a-InGaZnO4 (low density, 5.53 g/cc), Zn atom (bonded to 4 O at 1.87 to 2.31 Å), quenched, defect-free, sample ID 2
functional: HSE06 on r2SCAN geometries
remark: such values missed their lab check; a learned potential made the glass
⁶⁷Zn quadrupole coupling constant (C_Q): 42.5 MHz

Ruddlesden-Popper-type Sr3Ti2O7 with 1 La and 1 Al substituting for Sr and Ti, respectively, per 2 formula units, cell relaxed to zero stress, most favorable configuration found, in space group Pm
functional: LDA
remark: not checked against measurements; its symmetry isn't settled
calculated band gap Eg: 2.0 eV

the gas-phase reaction CoCp(C2H4)(CO) → CoCp(C2H4) + CO
functional: a collision-limit estimate on PBE0-D3(BJ)
remark: not checked against measurements
log₁₀ of the upper-bound high-pressure-limit rate coefficient in s⁻¹ at 200 °C: 6.9
log₁₀ of the upper-bound high-pressure-limit rate coefficient in s⁻¹ at 300 °C: 8.9
log₁₀ of the upper-bound high-pressure-limit rate coefficient in s⁻¹ at 400 °C: 10.4

HfO2, O knock-on, monoclinic baddeleyite structure, axes a < b < c, β = 99°, bonded to 3 Hf, 192-atom cell at 0 K, kicked about 3° off the line of one of its bonds, towards that neighbour, 3° from pointing at a bonded neighbour, 68° from the c axis, on a line that passes 0.1 Å from the Hf atom 2.0 Å ahead, one trajectory after a recoil of 35.7 eV
functional: r2SCAN molecular dynamics
remark: the pseudopotentials are a few % off in the closest collision
PKA displacement magnitude Δr(t = 2.71 fs): 0.55 Å
PKA displacement magnitude Δr(t = 3.82 fs): 0.74 Å
PKA displacement magnitude Δr(t = 5.66 fs): 0.89 Å
PKA displacement magnitude Δr(t = 8.57 fs): 0.63 Å
PKA displacement magnitude Δr(t = 12.55 fs): 0.28 Å
PKA displacement magnitude Δr(t = 18.55 fs): 1.06 Å